1. hafnium trialuminide (HfAl₃) (space group No. 12), titanium on the hafnium site, 1-in-8 replacement: PET-OMAD-S (machine-learned potential) ΔE_sub 0.0 eV
2. hafnium titanate (HfTiO₄) (space group No. 12): LDA calculated bandgap energy 2.6 eV; vs measured: HfTiO4 (orthorhombic, Pbcn): optical gap = 3.42 eV (film, as deposited, indirect allowed transition, XPS Hf:Ti 0.48:0.52, optical absorption)
3. Zn4TeS2Se (space group Pm): PET-OMAD-S (machine-learned potential) ΔHf -0.6 eV atom⁻¹
4. gallium selenide (GaSe) (space group No. 12), 2D form, 2-layer: LDA calculated minimum direct band gap 1.753 eV; vs measured: bulk GaSe (mixed γ-ε): smallest direct gap = 2.13 eV (single crystal, 1.5 K, at zone centre, mixed γ-ε stacking, exciton series fit)
5. 4H-germanium carbide (space group No. 186), with -2% equibiaxial strain applied parallel to (0001): GGA-PBEsol lattice constant a 3.157 Å, unit cell dimension c 10.66 Å
6. MgScGe₂(010) (space group No. 38), film 8.1 angstroms in thickness: GGA-PBE (remark: doubtful: it includes the strain energy of another functional's geometry) surface energy per unit area 1.1 J m⁻²
7. PtPdGe2 (space group Pmn21), (100) surface, 5.5 Å film: AM05 E_vac − EF 4.4 eV
8. 4H-SiC (space group P63mc): GGA-PBE lattice constant a 3.099 Å, unit cell dimension c 10.14 Å, volumetric mass density 3.157 g/cm3, avg. NN distance rNN 1.897 Å, d_min (non-H atoms only) 1.896 Å; vs measured: a = 3.073, c = 10.115 Å (4H), density = 3.21 g/cm³ (4-layer polytype, ceramic, sintered, mixed 4H/6H, powder with 0.6 wt% O)